| crystal | space group | theory | remark | mixing energy relative to Ge₃Si₃N₈ and Hf₃Si₃N₈ in the Imm2 structure [meV atom⁻¹] |
|---|---|---|---|---|
| HfGe₂Si₃N₈ | #8 | PET-OMat-S (machine-learned potential) | doubtful: the cell and its end members may not have kept one structure | 70.87 |